DFT results

| Crystal | Case | Method | Remark | O K-edge absorption onset at a cross section of 0.25 Mb [eV] | O K-edge XAS centroid (528–548 eV) [eV] | O K-edge XAS peak position (1st of 2 peaks) [eV] | E_peak (O K-edge XAS, 2nd of 2 peaks) [eV] |
|---|---|---|---|---|---|---|---|
| Ga-Zn-O in the amorphous phase (Ga:Zn at. ratio 1:2) | O atom (neighbours Ga at 1.85 Å (which has 4 O), Zn at 1.93 Å (4 O), Zn at 1.94 Å (4 O)), no defects, quench #7, broadening = 1 eV, energy calibrated to expt. ZnO peak | r2SCAN with a full core hole | such values missed their lab check; a learned potential made the glass | 532.14 | 538.44 | 535.0 | 542.3 |
| In-Zn-O in the amorphous phase (In:Zn at. ratio 5:1) | O atom (of a hydroxyl; neighbours In at 2.13 Å (which has 6 O), In at 2.29 Å (5 O), In at 2.36 Å (6 O); H at 0.968 Å; 0.97 Å from the defect) at interstitial H (charge +1; as a hydroxyl; nearest metals In at 2.5 Å, In at 2.6 Å, In at 2.7 Å, In at 2.8 Å and In at 3.2 Å), broadened by 1 eV, energy scale aligned to the experimental peak of ZnO | r2SCAN with half a core hole | such values missed their lab check; a learned potential made the glass | 533.09 | 540.10 | 535.8 | 541.6 |